ScTaN2 [P63/mmc] | r2SCAN meta-GGA | bulk modulus B0 293 GPa
scandium zirconium carbide Sc2ZrC4 [No. 123] | DFT (PBEsol) | bulk modulus B0 172 GPa
GeTeO4 [No. 11] | r2SCAN+rVV10 | bulk modulus B0 38 GPa
lanthanum magnesium nitride LaMg2N2 [No. 164] | r2SCAN meta-GGA | bulk modulus B0 118 GPa
sodium iridium boride Na3IrB [No. 129] | r2SCAN meta-GGA | bulk modulus B0 24 GPa
ScTi3N4 [Pm-3m] | r2SCAN meta-GGA | bulk modulus B0 273 GPa
TlBiTiSnO6 [No. 160] | r2SCAN meta-GGA | bulk modulus B0 103 GPa
KMgBi intermetallic [No. 129] | r2SCAN+rVV10 | bulk modulus B0 24 GPa
Zn3SeS2 [No. 36] | r2SCAN meta-GGA | bulk modulus B0 73 GPa
VRu2Rh8Ir intermetallic [No. 25] | r2SCAN meta-GGA | bulk modulus B0 298 GPa
indium antimonide InSb [No. 55] | r2SCAN+rVV10 | bulk modulus B0 28 GPa; vs lab value: InSb (zincblende, F-43m): bulk modulus 47.4 GPa
Ca4Al3CrSiBO14 [P1] | r2SCAN+U | bulk modulus B0 110 GPa
MgIrB4 [Pbam] | r2SCAN meta-GGA | bulk modulus B0 225 GPa
Hf2BTe [P63/mmc] | r2SCAN meta-GGA | bulk modulus B0 129 GPa
Be3Hf2O7 [P-421m] | r2SCAN meta-GGA | bulk modulus B0 207 GPa
Si3(BO3)4 [No. 220] | r2SCAN meta-GGA | bulk modulus B0 25 GPa